Computed values

Within r²SCAN+D3(BJ), Cd substituting for Ag (14-fold site) in SrAg4Sb2 in R-3m (6.25% Cd) is found to have a density of electronic states g(E) within roughly 0.4 eV on either side of the Fermi level of 0.158 states/eV per atom.

Within DFT (PBEsol), Zr2N in P42/mnm is found to have a density of electronic states g(E) within roughly 0.4 eV on either side of the Fermi level of 0.513 states/eV per atom.

Within DFT (PBE), BaNb2O6Sr in Fm-3m is found to have a density of electronic states g(E) within roughly 0.4 eV on either side of the Fermi level of 0.253 states/eV per atom.

Within DFT (PBEsol), a substitutional In impurity at the Sn site (InSn) in ζ′-Au5Sn (1 in 4) is found to have a density of electronic states g(E) within roughly 0.4 eV on either side of the Fermi level of 0.292 states/eV per atom.